DFT results

With r2SCAN, we obtain for Na$_3$Tl$_5$Sb (space group P6$_3$/mcm) a flat-surface absorptance averaged over the solar spectrum of 29 %, a −ε$_1$/ε$_2$ at 300 nm of 2.06, a reflectance (300 nm) of 72 %, a light transmittance τ$_v$ of a layer of thickness 10 nm under daylight illumination of 24 %, a polarised reflectance contrast ΔR at 300 nm of 14 points and a second-highest principal plasma energy divided by the highest of 0.80.

With r2SCAN, we obtain for CaMo6S8 (space group R-3) a flat-surface absorptance averaged over the solar spectrum of 63 %, a −ε$_1$/ε$_2$ at 633 nm of 0.00, a reflectance (633 nm) of 43 %, a light transmittance τ$_v$ of a layer of thickness 10 nm under daylight illumination of 26 %, a polarised reflectance contrast ΔR at 633 nm of 2 points and a second-highest principal plasma energy divided by the highest of 0.89.

Calculations on IrGaGe (space group F$\bar{4}$3m) with r2SCAN yield a flat-surface absorptance averaged over the solar spectrum of 31 %, a −ε$_1$/ε$_2$ at 800 nm of 1.85, a reflectance (800 nm) of 83 % and a light transmittance τ$_v$ of a layer of thickness 10 nm under daylight illumination of 37 %.

Calculations on PdHg$_4$ (space group Im$\bar{3}$m) with r2SCAN yield a flat-surface absorptance averaged over the solar spectrum of 34 %, a −ε$_1$/ε$_2$ at 800 nm of 0.86, a reflectance (800 nm) of 75 % and a light transmittance τ$_v$ of a layer of thickness 10 nm under daylight illumination of 38 %.

Calculations on LiPdGa (space group F$\bar{4}$3m) with r2SCAN yield a flat-surface absorptance averaged over the solar spectrum of 23 %, a −ε$_1$/ε$_2$ at 633 nm of 1.40, a reflectance (633 nm) of 77 %, a light transmittance τ$_v$ of a layer of thickness 10 nm under daylight illumination of 37 %, a polarised reflectance contrast ΔR at 633 nm of 0 points and a second-highest principal plasma energy divided by the highest of 1.

With r2SCAN, we obtain for KCaRh$_4$As$_4$ (space group Cmmm) a flat-surface absorptance averaged over the solar spectrum of 52 %, a −ε$_1$/ε$_2$ at 633 nm of 0.00, a reflectance (633 nm) of 42 %, a light transmittance τ$_v$ of a layer of thickness 10 nm under daylight illumination of 30 %, a polarised reflectance contrast ΔR at 633 nm of 1 points and a second-highest principal plasma energy divided by the highest of 0.87.

With r2SCAN+rVV10, we obtain for BaCu$_2$Sb$_2$ (space group P4/nmm) a flat-surface absorptance averaged over the solar spectrum of 49 %, a −ε$_1$/ε$_2$ at 1550 nm of 1.32, a reflectance (1550 nm) of 80 %, a light transmittance τ$_v$ of a layer of thickness 10 nm under daylight illumination of 34 %, a polarised reflectance contrast ΔR at 1550 nm of 15 points and a second-highest principal plasma energy divided by the highest of 1.

Calculations on Sc$_2$PtAu (space group P4/mmm) with r2SCAN yield a flat-surface absorptance averaged over the solar spectrum of 37 %, a −ε$_1$/ε$_2$ at 633 nm of 0.89, a reflectance (633 nm) of 57 %, a light transmittance τ$_v$ of a layer of thickness 10 nm under daylight illumination of 62 %, a polarised reflectance contrast ΔR at 633 nm of 2 points and a second-highest principal plasma energy divided by the highest of 1.

With r2SCAN, we obtain for Pt$_2$Al$_3$Si (space group Pn$\bar{3}$m) a flat-surface absorptance averaged over the solar spectrum of 26 %, a −ε$_1$/ε$_2$ at 633 nm of 2.41, a reflectance (633 nm) of 82 %, a light transmittance τ$_v$ of a layer of thickness 10 nm under daylight illumination of 60 %, a polarised reflectance contrast ΔR at 633 nm of 0 points and a second-highest principal plasma energy divided by the highest of 1.

Calculations on Mg2ZnGa2 (space group I4/mmm) with r2SCAN yield a flat-surface absorptance averaged over the solar spectrum of 13 %, a −ε$_1$/ε$_2$ at 250 nm of 4.76, a reflectance (250 nm) of 87 %, a light transmittance τ$_v$ of a layer of thickness 10 nm under daylight illumination of 11 % and a polarised reflectance contrast ΔR at 250 nm of 0 points.

With r2SCAN, we obtain for Ca2Pt2Cd (space group Immm) a flat-surface absorptance averaged over the solar spectrum of 45 %, a −ε$_1$/ε$_2$ at 633 nm of 0.00, a reflectance (633 nm) of 43 %, a light transmittance τ$_v$ of a layer of thickness 10 nm under daylight illumination of 35 %, a polarised reflectance contrast ΔR at 633 nm of 19 points and a second-highest principal plasma energy divided by the highest of 0.91.

Calculations on BaBi3Po6 (space group R-3m) with r2SCAN+rVV10 yield a flat-surface absorptance averaged over the solar spectrum of 42 %, a −ε$_1$/ε$_2$ at 532 nm of 0.09, a reflectance (532 nm) of 65 %, a light transmittance τ$_v$ of a layer of thickness 10 nm under daylight illumination of 10 % and a polarised reflectance contrast ΔR at 532 nm of 2 points.